DFT-r2SCAN run on (110) Y₅Ru₄Ni surface (P4/mmm), film thickness 9.5 Å finished: surface energy = 1.66 J m⁻²
DFT-r2SCAN run on (010) TiRu₃P₂ surface (Pmc2₁), film thickness 13.6 Å finished: surface energy = 2.33 J m⁻²
BEEF-vdW run on (110) BaMg₃La₂ surface (P4/mmm), film thickness 11.3 Å (remark: doubtful: it includes the strain energy of another functional's geometry) finished: surface energy = 0.69 J m⁻²
r2SCAN+SOC run on (100) TlSe-type KInS₂ surface, film thickness 15.4 Å finished: surface energy = 0.25 J m⁻²
SCAN+rVV10 run on (100) In₂GaTe₃ surface (I4/mmm), film thickness 8.6 Å (remark: doubtful: it includes the strain energy of another functional's geometry) finished: surface energy = 0.31 J m⁻²
r2SCAN+D3(BJ)-ATM run on CaZnO2 (Pnma), (001) surface, 16.0 Å film finished: surface energy = 1.55 J m⁻²
MS0 run on (112̄0) Be₂Hf surface (P6/mmm), film thickness 11.3 Å (remark: doubtful: it includes the strain energy of another functional's geometry) finished: surface energy = 2.67 J m⁻²
TM run on RhAuCu2 (P4/mmm), (110) surface, 5.8 Å film (remark: doubtful: it includes the strain energy of another functional's geometry) finished: surface energy = 2.09 J m⁻²
DFT-PBEsol run on (110) RuRhCo surface (I4mm), film thickness 9.3 Å (remark: doubtful) finished: surface energy = 3.02 J m⁻²
DFT-r2SCAN run on (112̄0) Sr₂Ag₆In surface (P3̄m1), film thickness 12.3 Å finished: surface energy = 0.78 J m⁻²
HSEsol run on (010) Sc₂HfPd₃Ge₃ surface (Amm2), film thickness 17.4 Å (remark: doubtful: it includes the strain energy of another functional's geometry) finished: surface energy = 1.94 J m⁻²
MACE-MPA-0 (machine-learned potential) run on (010) TiAl surface (Pmma), film thickness 13.5 Å finished: surface energy = 1.47 J m⁻²